GGA-PBEsol gives Ta₃VZr₄C₄N₄ in P3m1 (remark: doubtful) a largest local magnetic moment (spin contribution) of 0.163 μ_B. GGA-PBE gives NaCrSe₂ in R3̄m a largest local magnetic moment (spin contribution) of 2.828 μ_B. Measurements on it find an ordered moment of 2.3 μB (for Cr, neutron diffraction).